Relaxed structures from a DFT study of the aqueous cleavage of the Si-C bond of Si(OH)2F-CH3 (a cluster model of a low-k organosilicate) by HF; 3 further explicit waters

They can include metastable forms and fragments. Learned potentials proposed many of the starting structures.

The reactants' complex (1 C, 2 F, 12 H, 5 O and 1 Si atoms, singlet), relaxed in B3LYP-D4 in a continuum of water:
21
pbc="F F F"
O -1.749 -0.808 0.881
Si -1.376 0.778 0.787
O 0.242 1.032 0.745
F -1.94 1.357 2.196
C -2.166 1.704 -0.587
F -0.638 -2.447 -0.905
O 1.534 0.834 -1.731
O 1.622 -1.726 -0.874
O 1.9 -0.882 1.736
H -1.383 -1.432 0.21
H 0.845 0.387 1.196
H -1.886 2.769 -0.551
H -1.84 1.294 -1.556
H -3.263 1.628 -0.529
H 0.387 -2.136 -0.905
H 1.048 1.081 -0.913
H 0.908 0.995 -2.454
H 1.817 -1.528 0.074
H 1.634 -0.83 -1.311
H 2.774 -0.616 2.063
H 1.53 -1.455 2.427
